Relaxed structures from a DFT study of W at the coincidence interface of Mo(110) with two sheets of graphene

They can include metastable forms and reference structures, such as a clean host or a free molecule. Learned potentials proposed many of the starting structures, and made any amorphous part.

A periodic cell (C88Mo95W), relaxed in r2SCAN+rVV10 with the first 60 atoms held:
184
Lattice="1.8149 10.2666 0 -9.9819 5.1333 0 1.5356 -0.8638 19.158" pbc="T T T"
C -5.473 10.73 13.515
C -4.086 11.024 13.556
C -4.894 8.398 13.664
C -3.52 8.694 13.7
C -5.863 9.403 13.68
C -3.122 10.023 13.72
C -6.438 11.729 13.681
C -6.036 13.057 13.738
C -4.665 13.352 13.743
C -3.699 12.345 13.768
C -5.284 7.086 13.942
C -6.088 4.4 14.004
C 2.191 6.304 14.019
C -2.564 7.698 13.98
C -7.204 9.109 14.049
C -6.99 14.052 14.034
C -4.173 2.376 14.132
C -4.732 4.732 14.127
C -8.411 5.111 14.133
C -7.046 5.419 14.098
C -4.325 6.07 14.054
C -2.96 6.374 14.087
C -6.639 6.76 14.107
C -1.772 10.313 14.091
C 1.794 4.966 14.169
C 1.209 7.289 14.19
C -7.604 7.77 14.231
C -1.184 7.99 14.183
C 1.611 8.627 14.218
C -0.783 9.33 14.216
C 0.599 0.989 14.321
C -1.795 1.696 14.327
C 0.995 2.318 14.279
C -3.769 3.719 14.279
C -2.386 4.034 14.284
C 0.403 4.657 14.289
C -1.989 5.363 14.285
C -0.193 6.996 14.263
C 0.618 9.624 14.3
C -1.373 11.651 14.26
C -0.797 0.695 14.408
C -1.396 3.029 14.396
C 0.005 3.324 14.389
C -0.593 5.658 14.356
Mo -6.158 7.075 16.447
Mo 1.085 1.962 16.542
Mo -7.962 4.524 16.469
Mo -5.227 4.489 16.457
Mo -2.489 4.467 16.54
Mo -3.43 7.044 16.461
Mo 2.043 7.047 16.482
Mo -0.707 7.073 16.534
Mo -7.042 9.609 16.457
Mo -4.327 9.641 16.536
Mo -1.64 9.649 16.503
Mo 1.114 9.608 16.546
Mo -5.235 12.199 16.531
Mo -2.529 12.222 16.48
Mo -1.604 1.899 16.568
Mo 0.206 4.518 16.552
Mo -0.413 2.795 1.744
Mo -9.493 5.362 1.739
Mo -6.78 5.371 1.729
Mo -4.058 5.371 1.743
Mo -1.321 5.365 1.749
Mo -7.679 7.931 1.73
Mo -4.963 7.939 1.734
Mo -2.231 7.927 1.748
Mo 0.489 7.932 1.744
Mo -8.586 10.5 1.74
Mo -5.87 10.5 1.732
Mo -3.143 10.495 1.745
Mo -0.422 10.499 1.748
Mo -6.775 13.065 1.732
Mo -4.057 13.067 1.738
Mo -3.146 2.801 1.752
Mo -1.326 1.519 3.974
Mo -7.68 4.086 3.959
Mo -4.959 4.092 3.961
Mo -2.23 4.085 3.974
Mo 0.486 4.085 3.969
Mo -3.136 6.647 3.969
Mo -8.59 6.651 3.966
Mo -5.871 6.657 3.958
Mo -0.419 6.652 3.978
Mo -6.779 9.22 3.958
Mo -4.044 9.214 3.961
Mo -1.319 9.213 3.975
Mo 1.392 9.222 3.969
Mo -7.687 11.791 3.967
Mo -4.957 11.785 3.954
Mo -2.23 11.786 3.966
Mo -5.867 10.505 6.141
Mo 0.492 0.23 6.204
Mo -3.133 2.82 6.199
Mo -0.425 2.791 6.214
W -6.777 5.372 6.184
Mo -4.054 5.377 6.188
Mo -1.338 5.366 6.226
Mo 1.371 5.366 6.196
Mo -7.703 7.928 6.189
Mo -4.956 7.933 6.157
Mo -2.229 7.927 6.216
Mo 0.49 7.942 6.231
Mo -3.118 10.511 6.172
Mo -0.401 10.505 6.21
Mo -6.776 13.076 6.165
Mo -4.032 13.084 6.174
Mo -1.33 1.518 8.326
Mo -2.229 4.077 8.338
Mo -5.862 6.65 8.33
Mo -6.764 9.203 8.311
Mo -4.074 9.258 8.308
Mo -7.648 11.758 8.336
Mo -4.955 11.827 8.296
Mo -7.69 4.115 8.352
Mo -4.933 4.079 8.354
Mo 0.483 4.109 8.417
Mo -0.409 6.642 8.426
Mo -8.608 6.674 8.397
Mo -3.139 6.676 8.402
Mo -1.342 9.232 8.396
Mo 1.382 9.191 8.403
Mo -2.214 11.768 8.374
C -5.099 10.696 10.438
C -5.905 8.068 10.473
C -4.505 8.365 10.528
C -4.106 9.692 10.539
C -2.716 10.009 10.539
C -6.502 10.402 10.452
C -4.699 12.028 10.525
C -5.697 13.031 10.494
C -7.114 4.101 10.603
C -5.71 4.395 10.646
C -5.31 5.735 10.644
C 1.114 5.956 10.632
C -6.305 6.73 10.593
C -6.902 9.069 10.556
C -7.488 11.409 10.591
C -3.304 12.339 10.601
C -7.092 12.74 10.585
C -7.702 6.434 10.725
C -3.528 7.353 10.697
C -2.158 7.658 10.719
C -8.29 8.756 10.691
C -1.75 9 10.698
C -2.313 11.351 10.716
C -4.721 3.41 10.767
C 0.71 4.615 10.805
C -8.101 5.096 10.756
C -3.922 6.028 10.798
C 0.154 6.972 10.755
C 0.563 8.309 10.83
C 1.926 8.617 10.821
C 1.298 2.287 10.887
C -1.203 6.64 10.864
C -0.396 9.328 10.892
C 2.326 9.937 10.986
C -3.367 3.702 11.119
C -2.967 5.031 11.099
C -1.598 5.329 11.148
C -0.976 11.644 11.114
C -0.446 0.664 11.248
C -0.63 4.322 11.169
C -0.009 10.639 11.18
C -0.048 1.997 11.253
C -2.406 2.702 11.314
C -1.019 2.999 11.369
Mo -6.163 3.217 18.648
Mo -7.049 5.78 18.642
Mo -4.331 5.792 18.638
Mo -5.224 8.354 18.642
Mo 0.213 0.649 18.711
Mo -3.447 3.213 18.682
Mo -0.699 3.218 18.722
Mo 2.048 3.226 18.674
Mo -1.609 5.785 18.702
Mo 1.134 5.793 18.677
Mo -2.512 8.34 18.672
Mo 0.206 8.346 18.684
Mo 2.923 8.356 18.674
Mo -6.143 10.931 18.652
Mo -3.434 10.904 18.665
Mo -0.722 10.905 18.689

A periodic cell (C88Mo95W), relaxed in r2SCAN+rVV10 with the first 60 atoms held:
184
Lattice="1.8149 10.2666 0 -9.9819 5.1333 0 1.5356 -0.8638 19.158" pbc="T T T"
C -5.473 10.73 13.515
C -4.086 11.024 13.556
C -4.894 8.398 13.664
C -3.52 8.694 13.7
C -5.863 9.403 13.68
C -3.122 10.023 13.72
C -6.438 11.729 13.681
C -6.036 13.057 13.738
C -4.665 13.352 13.743
C -3.699 12.345 13.768
C -5.284 7.086 13.942
C -6.088 4.4 14.004
C 2.191 6.304 14.019
C -2.564 7.698 13.98
C -7.204 9.109 14.049
C -6.99 14.052 14.034
C -4.173 2.376 14.132
C -4.732 4.732 14.127
C -8.411 5.111 14.133
C -7.046 5.419 14.098
C -4.325 6.07 14.054
C -2.96 6.374 14.087
C -6.639 6.76 14.107
C -1.772 10.313 14.091
C 1.794 4.966 14.169
C 1.209 7.289 14.19
C -7.604 7.77 14.231
C -1.184 7.99 14.183
C 1.611 8.627 14.218
C -0.783 9.33 14.216
C 0.599 0.989 14.321
C -1.795 1.696 14.327
C 0.995 2.318 14.279
C -3.769 3.719 14.279
C -2.386 4.034 14.284
C 0.403 4.657 14.289
C -1.989 5.363 14.285
C -0.193 6.996 14.263
C 0.618 9.624 14.3
C -1.373 11.651 14.26
C -0.797 0.695 14.408
C -1.396 3.029 14.396
C 0.005 3.324 14.389
C -0.593 5.658 14.356
Mo -6.158 7.075 16.447
Mo 1.085 1.962 16.542
Mo -7.962 4.524 16.469
Mo -5.227 4.489 16.457
Mo -2.489 4.467 16.54
Mo -3.43 7.044 16.461
Mo 2.043 7.047 16.482
Mo -0.707 7.073 16.534
Mo -7.042 9.609 16.457
Mo -4.327 9.641 16.536
Mo -1.64 9.649 16.503
Mo 1.114 9.608 16.546
Mo -5.235 12.199 16.531
Mo -2.529 12.222 16.48
Mo -1.604 1.899 16.568
Mo 0.206 4.518 16.552
Mo -0.413 2.794 1.744
Mo -9.492 5.361 1.74
Mo -6.78 5.37 1.732
Mo -4.056 5.371 1.742
Mo -1.321 5.364 1.75
Mo -7.68 7.929 1.73
Mo -4.963 7.937 1.736
Mo -2.23 7.926 1.749
Mo 0.49 7.932 1.745
Mo -8.585 10.499 1.74
Mo -5.87 10.498 1.732
Mo -3.143 10.493 1.745
Mo -0.422 10.498 1.75
Mo -6.774 13.065 1.734
Mo -4.056 13.066 1.737
Mo -3.145 2.799 1.753
Mo -1.325 1.516 3.975
Mo -7.679 4.084 3.962
Mo -4.957 4.09 3.96
Mo -2.228 4.084 3.974
Mo 0.486 4.083 3.97
Mo -8.59 6.649 3.966
Mo -3.136 6.644 3.971
Mo -5.871 6.656 3.959
Mo -0.418 6.651 3.979
Mo -6.779 9.218 3.96
Mo -4.044 9.212 3.961
Mo -1.318 9.21 3.976
Mo 1.394 9.22 3.97
Mo -7.687 11.788 3.967
Mo -4.956 11.784 3.954
Mo -2.231 11.785 3.968
Mo -5.866 10.503 6.143
Mo 0.493 0.226 6.206
Mo -3.132 2.817 6.2
Mo -0.423 2.787 6.215
Mo -6.779 5.371 6.186
Mo -4.056 5.374 6.189
Mo -1.338 5.363 6.228
Mo 1.372 5.363 6.198
Mo -7.703 7.925 6.189
Mo -4.955 7.932 6.157
Mo -2.228 7.924 6.217
Mo 0.49 7.938 6.232
Mo -3.116 10.509 6.175
Mo -0.399 10.502 6.211
Mo -6.776 13.072 6.166
W -4.032 13.083 6.174
Mo -1.33 1.514 8.326
Mo -7.685 4.112 8.347
Mo -2.226 4.077 8.342
Mo -5.866 6.646 8.326
Mo -6.763 9.196 8.312
Mo -4.074 9.253 8.309
Mo -7.65 11.755 8.341
Mo -4.957 11.82 8.301
Mo -4.931 4.077 8.359
Mo 0.485 4.104 8.417
Mo -0.41 6.639 8.428
Mo -8.61 6.672 8.398
Mo -3.143 6.673 8.398
Mo -1.341 9.223 8.399
Mo 1.383 9.19 8.403
Mo -2.214 11.765 8.374
C -5.087 10.659 10.44
C -5.893 8.031 10.47
C -4.493 8.327 10.523
C -4.094 9.655 10.541
C -2.705 9.973 10.544
C -6.491 10.365 10.463
C -4.687 11.992 10.529
C -5.686 12.994 10.494
C -7.101 4.065 10.598
C -5.698 4.358 10.647
C -5.297 5.698 10.635
C 1.126 5.921 10.637
C -6.292 6.694 10.588
C -6.889 9.033 10.559
C -7.476 11.372 10.598
C -3.292 12.302 10.611
C -7.081 12.703 10.593
C -8.089 5.059 10.747
C -7.689 6.398 10.717
C -3.516 7.316 10.693
C -2.146 7.622 10.715
C -8.278 8.719 10.684
C -1.738 8.965 10.702
C -2.301 11.315 10.723
C -4.709 3.373 10.774
C 0.723 4.58 10.801
C -3.91 5.991 10.791
C 0.167 6.937 10.765
C 0.575 8.273 10.849
C 1.937 8.58 10.829
C 1.31 2.25 10.879
C -1.19 6.604 10.863
C -0.384 9.291 10.907
C 2.338 9.9 10.984
C -3.355 3.665 11.119
C -2.954 4.993 11.089
C -1.586 5.292 11.137
C -0.964 11.608 11.123
C -0.433 0.627 11.249
C -0.036 1.96 11.246
C -0.619 4.285 11.16
C 0.003 10.602 11.191
C -2.394 2.666 11.316
C -1.007 2.962 11.364
Mo -6.163 3.216 18.649
Mo -7.049 5.779 18.643
Mo -4.331 5.791 18.639
Mo -5.224 8.353 18.642
Mo 0.213 0.649 18.711
Mo -3.447 3.212 18.682
Mo -0.699 3.217 18.722
Mo 2.048 3.225 18.675
Mo -1.609 5.785 18.702
Mo 1.135 5.792 18.678
Mo -2.511 8.339 18.672
Mo 0.206 8.346 18.684
Mo 2.923 8.355 18.674
Mo -6.143 10.931 18.653
Mo -3.434 10.904 18.665
Mo -0.722 10.904 18.69

A periodic cell (C88Mo95W), relaxed in r2SCAN+rVV10 with the first 60 atoms held:
184
Lattice="1.8149 10.2666 0 -9.9819 5.1333 0 1.5356 -0.8638 19.158" pbc="T T T"
C -5.473 10.73 13.515
C -4.086 11.024 13.556
C -4.894 8.398 13.664
C -3.52 8.694 13.7
C -5.863 9.403 13.68
C -3.122 10.023 13.72
C -6.438 11.729 13.681
C -6.036 13.057 13.738
C -4.665 13.352 13.743
C -3.699 12.345 13.768
C -5.284 7.086 13.942
C -6.088 4.4 14.004
C 2.191 6.304 14.019
C -2.564 7.698 13.98
C -7.204 9.109 14.049
C -6.99 14.052 14.034
C -4.173 2.376 14.132
C -4.732 4.732 14.127
C -8.411 5.111 14.133
C -7.046 5.419 14.098
C -4.325 6.07 14.054
C -2.96 6.374 14.087
C -6.639 6.76 14.107
C -1.772 10.313 14.091
C 1.794 4.966 14.169
C 1.209 7.289 14.19
C -7.604 7.77 14.231
C -1.184 7.99 14.183
C 1.611 8.627 14.218
C -0.783 9.33 14.216
C 0.599 0.989 14.321
C -1.795 1.696 14.327
C 0.995 2.318 14.279
C -3.769 3.719 14.279
C -2.386 4.034 14.284
C 0.403 4.657 14.289
C -1.989 5.363 14.285
C -0.193 6.996 14.263
C 0.618 9.624 14.3
C -1.373 11.651 14.26
C -0.797 0.695 14.408
C -1.396 3.029 14.396
C 0.005 3.324 14.389
C -0.593 5.658 14.356
Mo -6.158 7.075 16.447
Mo 1.085 1.962 16.542
Mo -7.962 4.524 16.469
Mo -5.227 4.489 16.457
Mo -2.489 4.467 16.54
Mo -3.43 7.044 16.461
Mo 2.043 7.047 16.482
Mo -0.707 7.073 16.534
Mo -7.042 9.609 16.457
Mo -4.327 9.641 16.536
Mo -1.64 9.649 16.503
Mo 1.114 9.608 16.546
Mo -5.235 12.199 16.531
Mo -2.529 12.222 16.48
Mo -1.604 1.899 16.568
Mo 0.206 4.518 16.552
Mo -0.414 2.795 1.743
Mo -9.494 5.361 1.737
Mo -6.781 5.37 1.731
Mo -4.058 5.371 1.743
Mo -1.321 5.364 1.749
Mo -7.68 7.93 1.728
Mo -4.964 7.937 1.735
Mo -2.231 7.926 1.748
Mo 0.489 7.931 1.744
Mo -8.586 10.499 1.739
Mo -5.87 10.499 1.731
Mo -3.143 10.494 1.744
Mo -0.423 10.498 1.748
Mo -6.775 13.065 1.733
Mo -4.057 13.066 1.738
Mo -3.146 2.8 1.752
Mo -1.327 1.516 3.974
Mo -7.681 4.084 3.959
Mo -4.959 4.09 3.961
Mo -2.231 4.084 3.973
Mo 0.486 4.083 3.97
Mo -8.591 6.649 3.964
Mo -3.137 6.645 3.97
Mo -5.872 6.656 3.959
Mo -0.42 6.651 3.978
Mo -6.78 9.218 3.958
Mo -4.044 9.213 3.959
Mo -1.319 9.21 3.974
Mo 1.393 9.221 3.969
Mo -7.687 11.789 3.966
Mo -4.957 11.784 3.954
Mo -2.231 11.786 3.967
Mo -5.868 10.503 6.141
Mo 0.493 0.227 6.205
Mo -3.136 2.819 6.199
Mo -0.428 2.789 6.213
Mo -6.778 5.368 6.184
Mo -4.055 5.374 6.187
Mo -1.34 5.365 6.226
Mo 1.371 5.364 6.197
W -7.703 7.924 6.187
Mo -4.955 7.932 6.155
Mo -2.228 7.926 6.215
Mo 0.491 7.94 6.231
Mo -3.116 10.51 6.173
Mo -0.401 10.504 6.209
Mo -6.776 13.073 6.165
Mo -4.033 13.083 6.174
Mo -1.332 1.515 8.325
Mo -7.687 4.112 8.348
Mo -2.228 4.077 8.341
Mo -5.868 6.646 8.323
Mo -6.758 9.203 8.315
Mo -4.073 9.257 8.309
Mo -7.648 11.759 8.338
Mo -4.952 11.826 8.295
Mo -4.933 4.078 8.356
Mo 0.486 4.106 8.414
Mo -0.41 6.639 8.427
Mo -8.612 6.673 8.397
Mo -3.143 6.674 8.397
Mo -1.341 9.224 8.396
Mo 1.381 9.191 8.402
Mo -2.213 11.767 8.374
C -5.086 10.669 10.436
C -5.891 8.041 10.469
C -4.491 8.337 10.523
C -4.093 9.665 10.54
C -2.703 9.983 10.542
C -6.489 10.375 10.463
C -4.686 12.002 10.523
C -5.685 13.005 10.492
C -7.1 4.075 10.599
C -5.696 4.368 10.643
C -5.295 5.708 10.629
C 1.127 5.93 10.636
C -6.291 6.703 10.584
C -6.888 9.043 10.561
C -7.475 11.382 10.595
C -3.291 12.312 10.609
C -7.079 12.713 10.589
C -7.688 6.407 10.72
C -3.514 7.326 10.692
C -2.144 7.632 10.713
C -8.277 8.729 10.685
C -1.736 8.975 10.7
C -2.3 11.324 10.722
C -4.708 3.383 10.771
C 0.724 4.59 10.8
C -8.087 5.069 10.754
C -3.908 6 10.789
C 0.168 6.946 10.762
C 0.577 8.283 10.844
C 1.939 8.59 10.828
C 1.312 2.26 10.881
C -1.189 6.614 10.863
C -0.383 9.301 10.902
C 2.341 9.91 10.988
C -3.354 3.675 11.119
C -2.953 5.003 11.09
C -1.584 5.302 11.14
C -0.962 11.617 11.121
C -0.432 0.637 11.25
C -0.034 1.97 11.247
C -0.617 4.295 11.161
C 0.005 10.612 11.188
C -2.392 2.676 11.316
C -1.005 2.972 11.365
Mo -6.164 3.216 18.648
Mo -7.05 5.779 18.642
Mo -4.331 5.791 18.638
Mo -5.224 8.354 18.642
Mo 0.213 0.649 18.71
Mo -3.447 3.212 18.681
Mo -0.699 3.218 18.722
Mo 2.047 3.225 18.674
Mo -1.609 5.785 18.702
Mo 1.134 5.792 18.677
Mo -2.512 8.338 18.672
Mo 0.206 8.346 18.684
Mo 2.923 8.355 18.673
Mo -6.143 10.93 18.653
Mo -3.434 10.904 18.664
Mo -0.723 10.904 18.689

A periodic cell (C88Mo95W), relaxed in r2SCAN+rVV10 with the first 60 atoms held:
184
Lattice="1.8149 10.2666 0 -9.9819 5.1333 0 1.5356 -0.8638 19.158" pbc="T T T"
C -5.473 10.73 13.515
C -4.086 11.024 13.556
C -4.894 8.398 13.664
C -3.52 8.694 13.7
C -5.863 9.403 13.68
C -3.122 10.023 13.72
C -6.438 11.729 13.681
C -6.036 13.057 13.738
C -4.665 13.352 13.743
C -3.699 12.345 13.768
C -5.284 7.086 13.942
C -6.088 4.4 14.004
C 2.191 6.304 14.019
C -2.564 7.698 13.98
C -7.204 9.109 14.049
C -6.99 14.052 14.034
C -4.173 2.376 14.132
C -4.732 4.732 14.127
C -8.411 5.111 14.133
C -7.046 5.419 14.098
C -4.325 6.07 14.054
C -2.96 6.374 14.087
C -6.639 6.76 14.107
C -1.772 10.313 14.091
C 1.794 4.966 14.169
C 1.209 7.289 14.19
C -7.604 7.77 14.231
C -1.184 7.99 14.183
C 1.611 8.627 14.218
C -0.783 9.33 14.216
C 0.599 0.989 14.321
C -1.795 1.696 14.327
C 0.995 2.318 14.279
C -3.769 3.719 14.279
C -2.386 4.034 14.284
C 0.403 4.657 14.289
C -1.989 5.363 14.285
C -0.193 6.996 14.263
C 0.618 9.624 14.3
C -1.373 11.651 14.26
C -0.797 0.695 14.408
C -1.396 3.029 14.396
C 0.005 3.324 14.389
C -0.593 5.658 14.356
Mo -6.158 7.075 16.447
Mo 1.085 1.962 16.542
Mo -7.962 4.524 16.469
Mo -5.227 4.489 16.457
Mo -2.489 4.467 16.54
Mo -3.43 7.044 16.461
Mo 2.043 7.047 16.482
Mo -0.707 7.073 16.534
Mo -7.042 9.609 16.457
Mo -4.327 9.641 16.536
Mo -1.64 9.649 16.503
Mo 1.114 9.608 16.546
Mo -5.235 12.199 16.531
Mo -2.529 12.222 16.48
Mo -1.604 1.899 16.568
Mo 0.206 4.518 16.552
Mo -0.415 2.794 1.743
Mo -9.494 5.361 1.739
Mo -6.781 5.369 1.731
Mo -4.059 5.37 1.741
Mo -1.323 5.364 1.749
Mo -7.681 7.929 1.73
Mo -4.965 7.936 1.735
Mo -2.231 7.926 1.746
Mo 0.488 7.931 1.744
Mo -8.587 10.498 1.739
Mo -5.872 10.498 1.732
Mo -3.144 10.493 1.744
Mo -0.423 10.498 1.748
Mo -6.776 13.065 1.733
Mo -4.059 13.064 1.736
Mo -3.147 2.799 1.752
Mo -1.327 1.516 3.974
Mo -7.683 4.084 3.959
Mo -4.96 4.088 3.96
Mo -2.233 4.084 3.974
Mo 0.484 4.082 3.969
Mo -8.592 6.649 3.965
Mo -3.138 6.645 3.968
Mo -5.872 6.654 3.959
Mo -0.419 6.65 3.977
Mo -6.782 9.217 3.958
Mo -4.046 9.213 3.959
Mo -1.321 9.21 3.975
Mo 1.391 9.221 3.969
Mo -7.688 11.787 3.966
Mo -4.958 11.784 3.954
Mo -2.232 11.783 3.965
Mo -5.869 10.504 6.14
Mo 0.491 0.226 6.203
Mo -3.135 2.814 6.196
Mo -0.424 2.785 6.214
Mo -6.781 5.37 6.185
W -4.057 5.375 6.188
Mo -1.34 5.363 6.224
Mo 1.369 5.361 6.196
Mo -7.706 7.924 6.189
Mo -4.958 7.933 6.156
Mo -2.233 7.924 6.217
Mo 0.487 7.937 6.23
Mo -3.12 10.509 6.172
Mo -0.403 10.501 6.21
Mo -6.779 13.073 6.163
Mo -4.034 13.084 6.173
Mo -1.332 1.514 8.327
Mo -7.69 4.113 8.348
Mo -2.23 4.073 8.332
Mo -5.867 6.645 8.324
Mo -6.769 9.2 8.309
Mo -4.076 9.254 8.308
Mo -7.649 11.754 8.334
Mo -4.958 11.826 8.294
Mo -4.935 4.074 8.357
Mo 0.479 4.106 8.417
Mo -0.409 6.641 8.427
Mo -8.611 6.67 8.4
Mo -3.142 6.671 8.403
Mo -1.345 9.23 8.396
Mo 1.383 9.189 8.401
Mo -2.218 11.765 8.374
C -6.512 10.418 10.447
C -5.109 10.712 10.44
C -5.915 8.083 10.469
C -4.515 8.38 10.529
C -4.116 9.707 10.539
C -2.727 10.024 10.539
C -4.709 12.043 10.525
C -5.707 13.047 10.49
C -7.124 4.116 10.6
C -5.721 4.41 10.649
C -5.32 5.75 10.645
C 1.103 5.97 10.628
C -6.315 6.744 10.588
C -6.912 9.083 10.553
C -7.499 11.424 10.588
C -3.313 12.355 10.599
C -7.103 12.756 10.579
C -7.713 6.449 10.726
C -3.538 7.368 10.701
C -2.169 7.673 10.729
C -8.3 8.771 10.696
C -1.76 9.014 10.701
C -2.323 11.366 10.714
C -4.732 3.426 10.771
C 0.7 4.63 10.807
C -8.112 5.111 10.754
C -3.933 6.043 10.802
C 0.143 6.986 10.752
C 0.553 8.324 10.823
C 1.915 8.632 10.816
C 1.288 2.303 10.893
C -1.214 6.654 10.869
C -0.406 9.343 10.888
C 2.316 9.952 10.984
C -3.378 3.718 11.122
C -2.978 5.046 11.106
C -0.986 11.66 11.111
C -0.456 0.679 11.245
C -0.641 4.338 11.174
C -1.608 5.344 11.155
C -0.019 10.654 11.175
C -0.058 2.012 11.257
C -2.417 2.718 11.315
C -1.029 3.014 11.372
Mo -6.164 3.216 18.648
Mo -7.05 5.779 18.642
Mo -4.332 5.791 18.638
Mo -5.224 8.353 18.642
Mo 0.213 0.649 18.71
Mo -3.448 3.212 18.681
Mo -0.7 3.217 18.722
Mo 2.047 3.225 18.674
Mo -1.609 5.785 18.701
Mo 1.134 5.792 18.677
Mo -2.513 8.338 18.672
Mo 0.205 8.346 18.683
Mo 2.922 8.354 18.673
Mo -6.144 10.93 18.653
Mo -3.435 10.903 18.664
Mo -0.723 10.904 18.689

A periodic cell (C88Mo95W), relaxed in r2SCAN+rVV10 with the first 60 atoms held:
184
Lattice="1.8149 10.2666 0 -9.9819 5.1333 0 1.5356 -0.8638 19.158" pbc="T T T"
C -5.473 10.73 13.515
C -4.086 11.024 13.556
C -4.894 8.398 13.664
C -3.52 8.694 13.7
C -5.863 9.403 13.68
C -3.122 10.023 13.72
C -6.438 11.729 13.681
C -6.036 13.057 13.738
C -4.665 13.352 13.743
C -3.699 12.345 13.768
C -5.284 7.086 13.942
C -6.088 4.4 14.004
C 2.191 6.304 14.019
C -2.564 7.698 13.98
C -7.204 9.109 14.049
C -6.99 14.052 14.034
C -4.173 2.376 14.132
C -4.732 4.732 14.127
C -8.411 5.111 14.133
C -7.046 5.419 14.098
C -4.325 6.07 14.054
C -2.96 6.374 14.087
C -6.639 6.76 14.107
C -1.772 10.313 14.091
C 1.794 4.966 14.169
C 1.209 7.289 14.19
C -7.604 7.77 14.231
C -1.184 7.99 14.183
C 1.611 8.627 14.218
C -0.783 9.33 14.216
C 0.599 0.989 14.321
C -1.795 1.696 14.327
C 0.995 2.318 14.279
C -3.769 3.719 14.279
C -2.386 4.034 14.284
C 0.403 4.657 14.289
C -1.989 5.363 14.285
C -0.193 6.996 14.263
C 0.618 9.624 14.3
C -1.373 11.651 14.26
C -0.797 0.695 14.408
C -1.396 3.029 14.396
C 0.005 3.324 14.389
C -0.593 5.658 14.356
Mo -6.158 7.075 16.447
Mo 1.085 1.962 16.542
Mo -7.962 4.524 16.469
Mo -5.227 4.489 16.457
Mo -2.489 4.467 16.54
Mo -3.43 7.044 16.461
Mo 2.043 7.047 16.482
Mo -0.707 7.073 16.534
Mo -7.042 9.609 16.457
Mo -4.327 9.641 16.536
Mo -1.64 9.649 16.503
Mo 1.114 9.608 16.546
Mo -5.235 12.199 16.531
Mo -2.529 12.222 16.48
Mo -1.604 1.899 16.568
Mo 0.206 4.518 16.552
Mo -0.415 2.797 1.743
Mo -9.494 5.363 1.738
Mo -6.781 5.372 1.73
Mo -4.059 5.371 1.742
Mo -1.323 5.366 1.749
Mo -7.681 7.932 1.729
Mo -4.965 7.938 1.735
Mo -2.232 7.928 1.746
Mo 0.488 7.934 1.744
Mo -8.587 10.501 1.74
Mo -5.871 10.5 1.733
Mo -3.145 10.495 1.744
Mo -0.423 10.501 1.746
Mo -6.776 13.067 1.733
Mo -4.058 13.067 1.738
Mo -3.147 2.801 1.751
Mo -1.327 1.519 3.974
Mo -7.681 4.087 3.96
Mo -4.96 4.093 3.961
Mo -2.232 4.085 3.973
Mo 0.485 4.085 3.968
Mo -3.139 6.648 3.97
Mo -8.592 6.653 3.965
Mo -5.874 6.657 3.958
Mo -0.422 6.654 3.978
Mo -6.781 9.22 3.958
Mo -4.046 9.215 3.96
Mo -1.321 9.214 3.974
Mo 1.392 9.224 3.968
Mo -7.689 11.791 3.966
Mo -4.959 11.787 3.954
Mo -2.232 11.789 3.966
Mo -5.871 10.508 6.14
Mo 0.493 0.23 6.202
Mo -3.135 2.822 6.198
Mo -0.425 2.789 6.214
Mo -6.779 5.375 6.185
Mo -4.056 5.38 6.189
Mo -1.341 5.365 6.224
Mo 1.368 5.364 6.195
Mo -7.706 7.927 6.189
Mo -4.96 7.935 6.157
W -2.233 7.93 6.216
Mo 0.489 7.942 6.229
Mo -3.121 10.515 6.173
Mo -0.403 10.506 6.21
Mo -6.778 13.077 6.163
Mo -4.034 13.089 6.173
Mo -1.331 1.519 8.326
Mo -7.689 4.118 8.346
Mo -2.231 4.076 8.336
Mo -5.869 6.649 8.328
Mo -6.77 9.204 8.309
Mo -4.078 9.259 8.307
Mo -7.65 11.759 8.333
Mo -4.959 11.832 8.294
Mo -4.933 4.079 8.355
Mo 0.479 4.11 8.416
Mo -0.41 6.646 8.423
Mo -8.612 6.674 8.398
Mo -3.142 6.674 8.403
Mo -1.345 9.237 8.398
Mo 1.383 9.194 8.401
Mo -2.22 11.772 8.374
C -6.522 10.425 10.446
C -5.117 10.718 10.437
C -5.924 8.09 10.474
C -4.525 8.387 10.532
C -4.125 9.713 10.538
C -2.735 10.03 10.536
C -4.718 12.05 10.523
C -5.717 13.054 10.487
C -7.133 4.123 10.598
C -5.73 4.417 10.647
C 1.093 5.977 10.625
C -6.324 6.752 10.593
C -6.921 9.09 10.554
C -7.508 11.431 10.585
C -3.322 12.362 10.596
C -7.112 12.763 10.574
C -5.33 5.758 10.652
C -7.722 6.457 10.729
C -3.548 7.375 10.704
C -2.179 7.68 10.729
C -8.31 8.778 10.699
C -1.77 9.02 10.702
C -2.332 11.373 10.712
C -4.741 3.433 10.768
C 0.69 4.637 10.808
C -8.121 5.119 10.751
C -3.943 6.051 10.812
C 0.133 6.992 10.751
C 0.543 8.331 10.821
C 1.905 8.639 10.811
C 1.279 2.31 10.897
C -1.224 6.661 10.869
C -0.416 9.349 10.892
C 2.306 9.959 10.978
C -3.388 3.725 11.122
C -2.988 5.054 11.11
C -0.995 11.667 11.11
C -0.466 0.686 11.242
C -0.65 4.345 11.176
C -1.618 5.351 11.157
C -0.029 10.661 11.175
C -0.068 2.019 11.256
C -2.426 2.724 11.315
C -1.039 3.021 11.374
Mo -6.164 3.217 18.648
Mo -7.05 5.78 18.642
Mo -4.332 5.792 18.638
Mo -5.224 8.354 18.642
Mo 0.213 0.65 18.71
Mo -3.448 3.213 18.681
Mo -0.7 3.219 18.722
Mo 2.047 3.226 18.674
Mo -1.61 5.786 18.701
Mo 1.134 5.793 18.677
Mo -2.513 8.34 18.672
Mo 0.205 8.347 18.684
Mo 2.922 8.355 18.673
Mo -6.143 10.931 18.653
Mo -3.435 10.904 18.665
Mo -0.723 10.905 18.689
